Calculated properties

* beta-Si3N4, Mn incorporated on the Si sublattice, charge -1, spin 2, about Cs symmetry, nucleus: N with 2 Si at 1.69 Å and 1 Mn at 1.89 Å, 1.89 Å from the atom with the most spin: HSE06 local p-channel spin population (PAW-sphere projection) 0.008 electrons
* gas-phase dissociation CF3C≡CH⁺ → CF2CCH⁺ + F, parent molecule: 3,3,3-trifluoropropyne: ωB97M-V//ωB97X-D3(BJ) (remark: not checked against measurements) E_diss at 0 K 1.46 eV
* gaseous Mo(NCMe), name: (acetonitrile)molybdenum: ωB97X-D3(BJ) internuclear separation R(Mo–N) 2.003 Å
* isolated Ti⁰–Ru⁰ atom pair, lowest electronic state found, head-on collision, by centre-of-mass energy: scalar-relativistic LDA (remark: not checked against measurements) r_min at 1 eV 1.402 Å, r_min at 3 eV 1.375 Å, r_min at 10 eV 1.303 Å, r_min at 30 eV 1.179 Å, r_min at 100 eV 0.986 Å, r_min at 300 eV 0.793 Å
* W (110), bare, isopropoxodimethylaluminium adsorbed on a full inhibitor layer of bis(dimethylamino)dimethylsilane (bound by SiMe2(NMe2)2 → SiC4H12N* + C2H6N*; 1.3 per nm²), 1.48 nm² cell: r²SCAN+rVV10 (remark: not checked against measurements) adsorption energy for molecular (undissociated) adsorption, negative if favorable -0.64 eV
* TiN(111) slab capped by a complete O plane in place of the next N plane, with one O–H bond per three capping O atoms, surface O atom (bonded to H and 3 Ti; donating an H bond to N; level with the adsorbate-free surface's top heavy atom) beside reacted N2O (split into N2 (with no bond to the surface) and O (on Ti)), coverage 1.08 per nm²: RPBE ΔSCF on r²SCAN+rVV10 geometries (remark: its lab check passed, but had no case like this; an idealized termination; other products may be lower) O 1s binding energy (referenced to the Fermi level, calibrated to one measured line) 532.30 eV
* HfZrO4 in P-1, no. 2, N interstitial, an ordered alloy: r²SCAN (remark: the guest may have taken a host atom's site) QTAIM charge of the N atom with the defect in the -3 charge state -1.73 e
* gas-phase dissociative electron attachment e⁻ + SiMe2(NMe2) → SiMe2⁻ + NMe2: ωB97M-V//ωB97X-D3(BJ) (remark: not checked against measurements) thermodynamic energy threshold E_thr at 0 K 2.45 eV